Calculated properties

Within RPBE, the (110) surface of RbAu in Pm-3m (8.9 Å film) (remark: doubtful: it includes the strain energy of another functional's geometry) is found to have a surface energy σ of 0.09 J/m².
The (100) surface of KCdSb in P4/nmm (9.6 Å film) was studied in r²SCAN, where its surface energy σ equals 0.36 J/m².
Within r²SCAN, the (100) surface of Sc4AlN5 in C2/m (9.0 Å film) (remark: doubtful: it includes the strain energy of another functional's geometry) is found to have a surface energy σ of 3.79 J/m².
Within PBEsol, a Ni2GeSi(1 0 0) slab in P21 (9.2 Å thick) is found to have a surface energy σ of 0.77 J/m².